Computed values

[r2SCAN+rVV10//rev-vdW-DF2] overlayer of F atoms on TiSi(210) (Si termination, b < c < a), supercell area of 0.97 nm² (remark: not checked against measurements; the surface itself rearranges; lies above a mixture of thinner and denser layers in rev-vdW-DF2): average formation energy per adsorbate at a coverage of 14.4 nm⁻², relative to gas-phase F2 = -3.95 eV
[HSE06 on r2SCAN geometries] amorphous In-Ga-Zn-O (In:Ga:Zn = 1:1:4), In atom (bonded to 5 O; 3.14 Å from the defect) at an O vacancy holding one H (charge +1; as H on metal; the missing O was bonded to 1 In, 1 Ga and 1 Zn; nearest metals In at 1.8 Å, Zn at 2.5 Å, Ga at 2.6 Å, In at 3.2 Å and Zn at 3.4 Å) (remark: such values missed their lab check, which had only other elements; a learned potential made the glass): C_Q (e²qQ/h) of ¹¹⁵In = 260 MHz
[ωB97M-V//ωB97X-D3(BJ)] unimolecular decomposition Sn(SiCl3)Cl3⁻ → Cl + Sn(SiCl3)Cl2⁻ in vacuum (remark: not checked against measurements): reaction energy for dissociation at 0 K = 2.07 eV
[r2SCAN+rVV10] wurtzite Al0.83Sc0.17N with La on 4.17% of the cation sites, stress-free, one quasi-random Al38Sc8La2N48 cell, uniform polarization reversal through the layered hexagonal structure: anion switching displacement relative to the cations (mean) = 1.154 Å, path-averaged effective charge of an anion = -2.97 e